First-principles data

formula, symmetry, system, theory, remark, result
"initially bare monoclinic HfO2(-111), then modified (O replaced by 2 F: 10.7 per nm²)", -, "recoil ejection of HfF5 from the surface, kick along the outward normal to the group HfF5 as a whole with ligands that it shared with its neighbours, which has 2 Hf-F and 3 F-Hf bonds to the surface and whose Hf lies 1.89 Å below the highest atom, 1.31 nm² cell at 0 K, one trajectory after a recoil of 8.789 eV, the departing fragment being the kicked atoms with any ligands that hung on them, less any that have broken away", r2SCAN molecular dynamics, "may be off, as the trajectory didn't conserve energy well", local magnetic moment of the ejected fragment (atomic spheres) at 23.04 fs 0.00 μ_B; local magnetic moment of the ejected fragment (atomic spheres) at 47.04 fs 0.00 μ_B; local magnetic moment of the ejected fragment (atomic spheres) at 80.04 fs 0.00 μ_B; local magnetic moment of the ejected fragment (atomic spheres) at 121.62 fs 0.00 μ_B; local magnetic moment of the ejected fragment (atomic spheres) at 177.3 fs 0.00 μ_B; local magnetic moment of the ejected fragment (atomic spheres) at 242.74 fs 0.00 μ_B
"vacancy-compensated Lu-doped Hf0.5Zr0.5O2 in the antipolar Pbca structure, 6.25% Lu on cation sites, 1.56% V_O on O sites", -, "epitaxially strained to the (111) plane of the polar phase at -2% biaxial strain, in its own lowest-energy orientation, single Hf15Zr15Lu2O63 SQS", r2SCAN+rVV10, -, average effective coordination number of Lu 6.4; mean bond length at Lu sites 2.198 Å; average effective coordination number of Hf 6.8; mean bond length at Hf sites 2.119 Å; average effective coordination number of Zr 6.7; mean bond length at Zr sites 2.131 Å
ruthenium monoaluminide, Pm-3m, "vacancy-assisted Sc migration, occupying the Al lattice site, associated with a missing Al atom", r2SCAN, this method missed its lab check; a structure wasn't relaxed in its final electronic state; an upper bound; the vacancy wasn't relaxed in its final electronic state, diffusion activation energy at constant vacancy concentration 3.33 eV
amorphous In-Ga-Zn-O (In:Ga:Zn = 2:3:1), -, "Zn atom (bonded to 4 O; 2.74 Å from the defect) at an O vacancy holding one H (charge -1; as H on metal; the missing O was bonded to 1 In, 2 Ga and 1 Zn; nearest metals In at 1.6 Å, Ga at 2.0 Å, Ga at 2.1 Å, Zn at 2.7 Å and Ga at 3.5 Å)", r2SCAN, "not checked against measurements; a learned potential made the glass; it may ionize in a larger cell; metals trap two of the electrons, and in HSE06 such forms are almost never as stable as charge +1; without the cell's charged background, about 0.2 eV higher per unit of positive charge; with the core hole its sign may differ", "initial-state ΔBE(Zn 1s) vs. the Zn mean in the defect-free film 0.30 eV; initial-state contribution to the Zn 1s binding energy shift, referenced to the same atom with no defect present 0.28 eV"
initially adsorbate-free Al(111) slab with O added at an areal density of 3.6 nm⁻², -, "recoil ejection of AlO from the surface, outward-normal kick to the whole AlO group incl. shared ligands, 6 Al-Al, 1 Al-O and 2 O-Al bonds to the surface, Al 0.61 Å below the highest atom, 0.83 nm² cell, 0 K, single trajectory at 12.33 eV recoil", r2SCAN molecular dynamics, -, "mag. moment on the AlO (atomic spheres, 7.28 fs) 0.00 μ_B; mag. moment on the AlO (atomic spheres, 14.6 fs) 0.00 μ_B; mag. moment on the AlO (atomic spheres, 22.01 fs) 0.00 μ_B; mag. moment on the AlO (atomic spheres, 31.16 fs) 0.12 μ_B; mag. moment on the AlO (atomic spheres, 40.97 fs) 0.00 μ_B; mag. moment on the AlO (atomic spheres, 51.33 fs) 0.00 μ_B"
Co(Me-amd)2 adsorbed on Co/Si-terminated CoSi(100) precovered with 3.8 I per nm², -, "1.56 nm² cell, Me-amd: N,N'-dimethylacetamidinate", rev-vdW-DF2, the search may have missed a lower arrangement of the layer, maximum C-C bond length within the adsorbate 1.51 Å
ordered Hf0.5Zr0.5O2, Pc, "complex of a Ta-on-Hf substitution and an Y-on-Hf substitution (Ta(Hf)–Y(Hf)), ordered alloy, ground-state structure in each charge state", HSE06, not checked against measurements, "minimum principal component of the elastic dipole tensor for q = 0 (positive = expansive) 1.9 eV; P2 (q = 0), elastic dipole tensor eigenvalue with P1 ≤ P2 ≤ P3 (positive for expansion) 4.9 eV; largest principal value of the elastic dipole tensor in charge state 0 (positive for lattice expansion) 6.9 eV"
"Si(100)-(2×1), with one Cl on each dimer atom, after 6.8 exchanges per nm² of Cl for F", -, "one impact of a neutral 25 eV Ar atom, incident along the normal, aimed at a point 0.1 Å from the highest Si atom, on a line that passes 0.59 Å from F 1.5 Å above the top and 0.10 Å from Si at the top, slab at 0 K", r2SCAN molecular dynamics, "one trajectory, not a mean", final KE of the retained atoms (t = 389 fs) 6.70 eV; ΔPE at the last time step (389 fs) 9.44 eV; energy lost to the surrounding solid (modeled as damping) by the end of the simulation at 389 fs 8.08 eV
reaction Rh(acac)(CO)2* → Rh(CO)2* + acac* on Rh(211) precovered with 7.9 NH per nm², -, "1.78 nm² cell, acac: acetylacetonate", r2SCAN+rVV10//rev-vdW-DF2, the same calculation in rev-vdW-DF2 missed its lab check on clean surfaces' barriers; DFT didn't follow the whole path; the slab's lower magnetic state isn't used; it binds differently on the clean surface, "change in apparent activation energy relative to the clean surface, both measured from the gas phase 3.48 eV"
aqueous cleavage of the Si-O bond of Si(OH)3-OC2H5 (a cluster model of deposited SiO2) by water (helped by H3PO4), -, "3 additional explicit water molecules, 1 M etchant, associative mechanism", ωB97M-V/SMD//B3LYP-D4, this method missed its lab check, Δ‡G at 25 °C (greatest increase from the reactants or any preceding local minimum) 66.3 kJ/mol; log10 of the per-bond transition state theory rate in s⁻¹ at 25 °C in 1 M etchant 1.2; Eyring log(k2/M⁻¹ s⁻¹) per bond at 25 °C and infinite dilution 1.2
a-In-Zn-O (cation ratio In:Zn = 1:3), -, "O atom (bonded to 4 Zn; 3.56 Å from the defect) at interstitial H (charge -1; as a hydroxyl; nearest metals Zn at 2.5 Å, In at 2.5 Å, Zn at 2.6 Å, In at 2.7 Å and Zn at 2.7 Å)", LAK on r2SCAN geometries, "such values missed their lab check; a learned potential made the glass; it may ionize in a larger cell; metals trap two of the electrons, and in HSE06 such forms are almost never as stable as charge +1", ¹⁷O quadrupole coupling constant (C_Q) -2.54 MHz
gaseous Ge2H6, -, name: digermane, binary-encounter-Bethe (BEB) theory on G0W0 levels//ωB97X-D3(BJ), not checked against measurements, ionization rate constant Kiz for Maxwellian electrons at Te = 2 eV 2.7e-16 m³/s; ionization rate constant Kiz for Maxwellian electrons at Te = 3 eV 2.4e-15 m³/s; ionization rate constant Kiz for Maxwellian electrons at Te = 5 eV 1.6e-14 m³/s; ionization rate constant Kiz for Maxwellian electrons at Te = 10 eV 8.1e-14 m³/s
amorphous In-Ga-Zn-O (In:Ga:Zn = 5:1:6), -, "In atom (bonded to 6 O at 2.12 to 2.26 Å), quenched, defect-free, sample ID 7", r2SCAN with semicore states, "such values missed their lab check, which had only other elements; a learned potential made the glass", QCC C_Q for In-115 -127 MHz
extra O atom at an interstitial site near the amorphous HfO2/amorphous InGa3Zn2O8 interface, -, "0.1 Å from interface 2 on the a-HfO2 side, q = +2: 1 In + 2 O neighbours, q = -2: 2 Ga + 1 In + 1 Zn neighbours", HISS, one site in one model; the defect moves or rebonds away from this site; its depth differs with its charge; the same calculation in HSE06 missed its lab check, "effective correlation energy U (negative for negative-U behavior), charge state +1 0.66 eV; effective correlation energy U (negative for negative-U behavior), charge state 0 1.90 eV"
w-aluminium nitride, -, "complex of a Be-on-Al substitution and H in an interstitial position (Be(Al)–H(i)), charge -1, spin 1/2, about Cs symmetry, nucleus: Al with 4 N at 1.87 to 1.91 Å, 3.86 Å from the atom with the most spin, mean of 2 alike", HSE06, this charge is never the stable one; the isotropic part lacks core polarization, ²⁷Al isotropic hyperfine coupling constant 44.7 MHz; ²⁷Al anisotropic hyperfine constant b (A∥ = a + 2b) 3.64 MHz
H-covered GaN(0001), -, "reaction SiH2Cl2(g) + H* → SiH2Cl* + HCl(g) (exchange with a surface group; the molecule's Cl atom bonds to the surface group's H atom, and the rest of the molecule stays on the surface) at a surface Ga atom, H on three top atoms in four, 1.05 nm² cell", HSE06-D3(BJ)//r2SCAN+rVV10, not checked against measurements, "activation energy referenced to an intermediate 1.06 eV; ETS − E(separated reactants) 0.01 eV; ΔE‡_rev (referenced to an intermediate) 0.65 eV; ΔE‡_overall, largest rise from any state to a subsequent one, desorption step included 1.55 eV"